## (1̄11) surface of β-ZrF₄, ligand transfer F* + HCOOH → HCOO* + HF, which hands HCOO to a top Zr atom (originally bonded to 6 F), 1.80 nm² cell
r2SCAN+rVV10 results
remark: the saddle may be that of another motion
O-Zr separation at the saddle point (bond formed in the reaction): 1.96 Å
H-F separation at the saddle point (bond formed in the reaction): 0.94 Å
H-O separation at the saddle point (bond broken in the reaction): 2.90 Å
F-Zr separation at the saddle point (bond broken in the reaction): 2.47 Å
lower bound on the imaginary-mode wavenumber of the transition state: 34 cm^-1